CaAgBi [No. 36], neutral copper at an interstitial site, cell size N_atoms = 24
functional: r2SCAN meta-GGA
maximum host-atom displacement: 2.056 Å

BeCdSe₂ [No. 115], neutral selenium vacancy, cell size N_atoms = 32
functional: r2SCAN meta-GGA
maximum host-atom displacement: 0.673 Å

Hf4TiCrC4 [C2/m], neutral N interstitial, 30-atom cell
functional: r2SCAN meta-GGA
maximum host-atom displacement: 0.118 Å

La₃Sc₂Ge₃ [No. 193], neutral nitrogen at an interstitial site, cell size N_atoms = 32
functional: r2SCAN meta-GGA
maximum host-atom displacement: 0.162 Å

InAl₇PAs₇ [No. 8], neutral hydrogen at an interstitial site, cell size N_atoms = 32
functional: r2SCAN meta-GGA
maximum host-atom displacement: 0.738 Å

Y₅InSe₄ [No. 87], neutral yttrium interstitial, cell size N_atoms = 30
functional: r2SCAN meta-GGA
maximum host-atom displacement: 1.153 Å

Li₂SrSe₂ [No. 164], neutral strontium interstitial, cell size N_atoms = 30
functional: r2SCAN meta-GGA
maximum host-atom displacement: 0.300 Å

Sr₂BeP₂ [No. 36], neutral beryllium interstitial, cell size N_atoms = 30
functional: r2SCAN meta-GGA
maximum host-atom displacement: 1.416 Å

Ag₃NbSe₂Te₂ [No. 35], neutral niobium interstitial, cell size N_atoms = 32
functional: r2SCAN meta-GGA
maximum host-atom displacement: 2.897 Å

Cd₂Zn₆S₅Te₃ [No. 156], neutral oxygen at an interstitial site, cell size N_atoms = 48
functional: HSE06 hybrid DFT
maximum host-atom displacement: 1.374 Å

ZrTa3V8 [P3m1], neutral V vacancy (site 3 of 4), 36-atom cell
functional: r2SCAN meta-GGA
maximum host-atom displacement: 0.293 Å

GeSiCSn [No. 6], neutral tin vacancy (site 1 of 2), cell size N_atoms = 32
functional: r2SCAN meta-GGA
maximum host-atom displacement: 2.233 Å

SnGe₈Si₃ [No. 6], neutral germanium vacancy (site 5 of 8), cell size N_atoms = 24
functional: r2SCAN meta-GGA
maximum host-atom displacement: 2.248 Å

BaMgGa₃ [No. 119], neutral boron at an interstitial site, cell size N_atoms = 25
functional: r2SCAN meta-GGA
maximum host-atom displacement: 0.693 Å

Hf₄BC₃ [No. 221], neutral carbon interstitial, cell size N_atoms = 32
functional: r2SCAN meta-GGA
maximum host-atom displacement: 2.250 Å

MnPt14Pd [P4/mmm], neutral C interstitial, 32-atom cell
functional: DFT (PBEsol)
maximum host-atom displacement: 0.087 Å